DFT results

pristine Ir(111) slab, band of the bend of IrH bonded to 9 Ir (the lower in wavenumber of 2 such; 3 modes per cell) at the reacting site after the step H2 → H* + H* (H2 dissociates at a bond to H), 1.0 nm² per periodic cell / r²SCAN+rVV10 (remark: such values missed their lab check in r2SCAN+rVV10; the product may have lower forms) / ν̃_harm of the band's lowest-wavenumber component 396 cm-1 / maximum harmonic wavenumber among the band's modes 403 cm-1
Mo3Si(110) surface reaction CH2N* → HCN* + H* (Si-terminated slab, 17.7 at./nm² of preadsorbed Si), slab cell with a surface area of 1.35 nm² / r²SCAN+rVV10//rev-vdW-DF2 (remark: not checked against measurements; the surface itself rearranges; the layer rearranges into a higher form than its reference, and a lower one may exist; the layer rearranges into a lower form than its reference; the search may have missed a lower arrangement of the layer) / energy of reaction with all species adsorbed separately 0.46 eV